CsNaLaRuO6 (F-43m) by r2SCAN → crystallographic density Dx 5.232 g/cm^3, mean nearest-neighbour distance 2.164 angstrom, average bond length from Cs to its 12 closest atoms 3.033 angstrom, average bond length from Na to its 12 closest atoms 3.033 angstrom
Ga4AlBAs4Sb2 (Cm) by PBEsol → formation energy -0.1 eV per atom
BaAu2GaAl (Cmme), Ni on the Au site (Ni_Au) (4-fold site), 1 in 12 by HSE06 → substitution energy E_sub 0.8 eV
Fe13CoIr2 (P4/mmm) by HSE06 → volume per atom 13 Å³ per atom